Simulation summary

PBE run on Ti2S3O (space group Amm2) (remark: doubtful: it includes the strain energy of another functional's geometry) finished: formation enthalpy = -1.6 eV atom⁻¹
PBEsol run on SnSi2Ge2 (space group Cm) finished: formation enthalpy = 0.1 eV atom⁻¹